First-principles data

According to r2SCAN+rVV10, the half-Heusler yttrium palladium bismuthide (310) surface in #216 has a surface energy of 1.35 J/m2.
According to r²SCAN, the (100) surface of HoAgTe2 in P-421m has a surface energy of 0.45 J/m2.
At the r²SCAN level, MoW₇ in #166 shows a density of 18.08 g/cm³, an energy above competing phases of -1 meV/atom, a cohesive energy of 7.68 eV/atom and a states at Fermi level of 0.37 per eV per atom.
According to r²SCAN, Fe₁₃Si₂ in #2 has a density of 7.51 g/cm³, an energy above competing phases of 11 meV/atom, a cohesive energy of 4.79 eV/atom and a states at Fermi level of 0.52 per eV per atom.
According to r2SCAN+rVV10, As₄K₂Zn₅ in #63 has a bulk modulus of 53 GPa.
According to r²SCAN, the face-centered cubic praseodymium (311) surface has a work function of 2.89 eV. In the lab, Pr (P63/mmc) shows a work function of 2.7 eV (value at 0 K).
At the HSE06 with spin-orbit coupling where it matters, over all directions level, Sr3Zr2O7 in I4/mmm shows a mean electron mass of 0.54 m_e.
At the r²SCAN level, tetragonal arsenic anhydride shows a net moment of 0.00 μB/atom.
According to r²SCAN, C₄O₂Ti₉ in #165 has an elongation of the equilibrium shape of 1, a flatness of the equilibrium shape of 1.05, a share of the equilibrium shape on its main form of face of 48 %, a mean surface energy of the equilibrium shape of 2.203 J/m², a formation energy of a 5 nm particle of -1.104 eV per atom and a sphericity of the equilibrium shape of 0.96.
According to r²SCAN, H₂NaPd₂ in #139 has an energy of formation of -0.20 eV/atom.
According to r²SCAN, Ni8Sn in I4/mmm has a volume of 11.4 Å³/atom.
At the r²SCAN level, a neutral Na vacancy in NaAu4Ga2 in P21/c (Na-rich) shows a defect formation energy of 1.57 eV.